Simulation summary

## gaseous AlH2(nPr)
PBE0-D3(BJ) results
R(Al-H), central atom-ligand: 1.589 Å
R(Al-C), central atom-ligand: 1.959 Å
IAO partial charge of the central Al atom: 0.82 e
QTAIM charge on the central Al: 2.24 e

## gaseous AlH2(PH3)⁻, singlet, anion of: dihydrido(phosphine)aluminium
ωB97X-D3(BJ) results
centre-to-ligand Al–H distance: 1.677 Å
Al–P distance: 2.497 Å
H–Al–H interatomic angle: 99 deg
minimum H-Al-P angle: 82 deg
widest angle at aluminum between Al–H and Al–P bonds: 88 deg

## the transition state of the gas-phase ligand exchange SiH2Cl2 + AlCl3 → SiHCl3 + AlHCl2, singlet path
ωB97X-D3(BJ) results
distance between the Al and H atoms of the bond being made: 1.60 Å
Mayer bond order of the developing aluminum–hydrogen bond: 0.65

## gaseous AlH2(NEtMe)
PBE0-D3(BJ) results
R(Al-H), central atom-ligand: 1.583 Å
R(Al-N), central atom-ligand: 1.771 Å
IAO partial charge of the central Al atom: 0.81 e
QTAIM charge on the central Al: 2.27 e

## transition state of the gas-phase ligand exchange MoH2Cp2 + Al(C2H5)3 → MoH(C2H5)Cp2 + AlH(C2H5)2, along the singlet reaction coordinate
ωB97X-D3(BJ) results
distance between the Al and H atoms of the bond being made: 1.62 Å
Mayer bond order of the developing aluminum–hydrogen bond: 0.70

## gaseous AlHBr2⁺, doublet, cation of: dibromohydridoaluminium
ωB97X-D3(BJ) results
Al–H distance: 1.542 Å
centre-to-ligand Al–Br distance: 2.280 Å
Br–Al–Br interatomic angle: 80 deg
angle Br-Al-H: 140 deg

## gaseous AlH2(hmds)⁺, doublet, cation of: (bis(trimethylsilyl)amido)dihydridoaluminium
ωB97X-D3(BJ) results
centre-to-ligand Al–H distance: 1.566 Å
Al–N distance: 1.879 Å
H–Al–H interatomic angle: 134 deg
angle H-Al-N: 113 deg

## gas-phase ligand-exchange reaction AlF3 + AlH3 → AlHF2 + AlH2F
ωB97X-D3(BJ) results
length of the newly formed Al–H bond in the first product: 1.56 Å
BO_Mayer(Al–H) of the new bond in product 1: 0.97
partial atomic charge (Hirshfeld) on Al in product 1: 0.72 e
length of the new aluminum–fluorine bond in the second reaction product: 1.66 Å
MBO of the newly formed Al–F bond in product 2: 1.08
Al Hirshfeld charge (product 2): 0.61 e

## gaseous AlH2(OH2)⁺, singlet, cation of: aquadihydridoaluminium
ωB97X-D3(BJ) results
centre-to-ligand Al–H distance: 1.550 Å
Al–O distance: 1.885 Å
H–Al–H interatomic angle: 148 deg
angle H-Al-O: 106 deg

## gaseous AlH3(CO)
PBE0-D3(BJ) results
R(Al-H), central atom-ligand: 1.592 Å
R(Al-C), central atom-ligand: 2.149 Å
IAO partial charge of the central Al atom: 0.45 e
QTAIM charge on the central Al: 2.25 e

## gaseous AlH2(OH2), name: aquadihydridoaluminium
ωB97X-D3(BJ) results
centre-to-ligand Al–H distance: 1.610 Å
Al–O distance: 2.073 Å
H–Al–H interatomic angle: 117 deg
angle H-Al-O: 93 deg

## gaseous AlH(NH2), name: amidohydridoaluminium
ωB97X-D3(BJ) results
centre-to-ligand Al–H distance: 1.601 Å
Al–N distance: 1.776 Å
angle H-Al-N: 116 deg

## gaseous AlH(NHtBu)⁻, singlet, anion of: (tert-butylamido)hydridoaluminium
ωB97X-D3(BJ) results
centre-to-ligand Al–H distance: 1.705 Å
Al–N distance: 1.861 Å
angle H-Al-N: 98 deg

## reactant complex (RC) of the protolysis AlH(CH3)2(g) + HCOOH(g) → Al(HCOO)(CH3)2(g) + H2(g), singlet state
ωB97X-D3(BJ) results
interatomic distance R(Al-H) for the bond cleaved during the reaction: 1.67 Å
Mayer bond order (MBO) of the Al–H bond cleaved during the reaction: 0.71
interatomic distance R(H-O) for the bond cleaved during the reaction: 1.04 Å
Mayer bond order (MBO) of the H–O bond cleaved during the reaction: 0.75
r_Al–O (bond formed during the reaction): 1.96 Å
MBO(Al–O) for the bond formed during the reaction: 0.50

## gas-phase ligand-exchange reaction AlCl3 + BH3 → AlHCl2 + BH2Cl
ωB97X-D3(BJ) results
length of the newly formed Al–H bond in the first product: 1.56 Å
BO_Mayer(Al–H) of the new bond in product 1: 0.96
partial atomic charge (Hirshfeld) on Al in product 1: 0.54 e

## the reactant complex of the gas-phase ligand exchange SiH(N(CH3)2)3 + Al(CH3)3 → Si(CH3)(N(CH3)2)3 + AlH(CH3)2, singlet
ωB97X-D3(BJ) results
r_Al–H (bond formed during the reaction): 3.40 Å
MBO(Al–H) for the bond formed during the reaction: 0.00

## reactant complex for gas-phase abstraction from AlH(CH3)2 by CH3 to give Al(CH3)2 and CH4, doublet state
ωB97X-D3(BJ) results
interatomic distance R(Al-H) for the bond cleaved during the reaction: 1.60 Å
Mayer bond order (MBO) of the Al–H bond cleaved during the reaction: 0.94
r_C–H (bond formed during the reaction): 3.03 Å
MBO(C–H) for the bond formed during the reaction: 0.00

## gaseous AlH(NEtMe2), name: (ethyldimethylamine)hydridoaluminium
ωB97X-D3(BJ) results
centre-to-ligand Al–H distance: 1.673 Å
Al–N distance: 2.193 Å
angle H-Al-N: 85 deg